Calculated properties

At the hybrid DFT (HSE06) level, SrMn2F6 (P-31m) shows an elastic stiffness coefficient c44 of 35.04 GPa, a largest atomic spin magnetic moment of 4.471 Bohr magnetons, a ν_VRH of 0.332, a longitudinal sound speed in the polycrystalline material of 5.098 km/s, a transverse sound velocity v_t of the polycrystalline aggregate of 2.557 km/s and a Debye temperature from elastic constants of 343.0 K.
At the SevenNet-0 (machine-learned potential) level, tetragonal Ta2VCu (P4_2/mmc) shows an elastic stiffness coefficient c44 of 38.56 GPa, a highest phonon frequency at q = 0 for the cell used in the calculation of 235.2 1/cm, a ν_VRH of 0.399, a longitudinal sound speed in the polycrystalline material of 4.404 km/s, a transverse sound velocity v_t of the polycrystalline aggregate of 1.808 km/s and a Debye temperature from elastic constants of 242.4 K.
According to MACE-MPA-0 (machine-learned potential), hexagonal MoNi2 (P6/mmm) has an elastic stiffness coefficient c44 of 59.98 GPa, a ν_VRH of 0.342, a longitudinal sound speed in the polycrystalline material of 6.322 km/s, a transverse sound velocity v_t of the polycrystalline aggregate of 3.100 km/s and a Debye temperature from elastic constants of 448.6 K.
At the DFT-PBEsol level, Ti2RuCu (Fm-3m) shows an elastic stiffness coefficient c44 of 81.76 GPa, an isotropically averaged Drude plasma energy of 4.032 eV, an orientationally averaged ρλ figure of merit of 10.41 10⁻¹⁶ Ω m² and a ν_VRH of 0.393.